The reaction 1/2 I2(g) → I(surface) on I adsorbed on clean Cu(100), coverage 3.9 nm⁻² (cell area 1.01 nm²) was studied in rev-vdW-DF2//r2SCAN+rVV10 (remark: r2SCAN+rVV10 missed its lab check), where its mean reaction energy (from zero up to this coverage) equals -1.95 eV and its mean reaction energy (from 1.0 per nm² up to this coverage) equals -1.97 eV.
t-phase HfO2 (space group P42/nmc) with 12.5 cation% In and 12.5 cation% Ta (zero pressure, one Hf24In4Ta4O64 SQS) was studied in r2SCAN+rVV10 (remark: not checked against measurements; the tetragonal cell is distorted, and is tetragonal only on average), where its Hill bulk modulus equals 165 GPa and its Hill shear modulus equals 51 GPa.